DFT results

electron-attachment-induced fragmentation of vapor-phase ScOBr into ScBr⁻ and neutral O by B2GP-PLYP-D3(BJ)//ωB97X-D3(BJ) (remark: not checked against measurements) => thermochemical threshold energy at 0 K 6.04 eV
electron-attachment-induced fragmentation of vapor-phase MnBr(CO)2 into Mn(CO)2⁻ and neutral Br by CCSD(T)//ωB97X-D3(BJ) (remark: not checked against measurements; a ground state's spin is unsure) => thermochemical threshold energy at 0 K 3.09 eV
gas-phase dissociative electron attachment e⁻ + Mo(NtBu)2(OH)2 → Mo(NtBu)2(OH)⁻ + OH by r2SCAN-D4//ωB97X-D3(BJ) (remark: not checked against measurements) => thermochemical threshold energy at 0 K 3.27 eV
gas-phase electron-impact dissociative ionization IrCl3(NH2) + e⁻ → NH2⁺ + IrCl3 + 2e⁻ by B2GP-PLYP-D3(BJ)//ωB97X-D3(BJ) (remark: not checked against measurements; spin-contaminated) => thermochemical threshold energy at 0 K 13.60 eV
electron-attachment-induced fragmentation of vapor-phase CrCl4 into CrCl3⁻ and neutral Cl by CCSD(T)//ωB97X-D3(BJ) (remark: not checked against measurements; a large triples correction) => thermochemical threshold energy at 0 K -1.13 eV
electron-induced heterolytic dissociation Ru(CO)2 → Ru(CO)⁻ + CO⁺ in the gas phase by B2GP-PLYP-D3(BJ)//ωB97X-D3(BJ) (remark: not checked against measurements; spin-contaminated) => thermochemical threshold energy at 0 K 15.04 eV
the gas-phase dissociative electron attachment e⁻ + Bi(SiH3)3 → Bi(SiH3)2 + SiH3⁻ by ωB97M-V//ωB97X-D3(BJ) (remark: not checked against measurements) => thermochemical threshold energy at 0 K 0.87 eV
reaction RuBr2(g) + e⁻ → RuBr⁺(g) + Br⁻(g) + e⁻ by PBE0-D3(BJ)//ωB97X-D3(BJ) (remark: not checked against measurements) => thermochemical threshold energy at 0 K 8.18 eV
the gas-phase ion-pair formation e⁻ + BH2(NMe2) → BH2⁺ + NMe2⁻ + e⁻ by PBE0-D3(BJ)//ωB97X-D3(BJ) (remark: not checked against measurements) => thermochemical threshold energy at 0 K 13.54 eV
gas-phase ion-pair formation e⁻ + NiCp → Ni⁺ + Cp⁻ + e⁻ by B2GP-PLYP-D3(BJ)//ωB97X-D3(BJ) (remark: not checked against measurements) => thermochemical threshold energy at 0 K 8.70 eV
gas-phase ion-pair formation e⁻ + GeMe3F → GeMe2F⁺ + CH3⁻ + e⁻ by r2SCAN-D4//ωB97X-D3(BJ) (remark: not checked against measurements) => thermochemical threshold energy at 0 K 10.43 eV
gas-phase dissociative electron attachment e⁻ + InH(NMe3) → In(NMe3)⁻ + H by CCSD(T)//ωB97X-D3(BJ) (remark: not checked against measurements) => thermochemical threshold energy at 0 K 2.56 eV